According to r²SCAN, IrLa16Si11 (space group #81) has a magnetic moment of 0.00 Bohr magnetons per atom.
According to r2SCAN+U, ZrMnLu2O6 (space group #14) has a largest local moment of 4.14 μ_B, a volume magnetization μ0M of 0.00 T and an E(lowest non-FM order) − E(FM) of -2 meV per magnetic atom.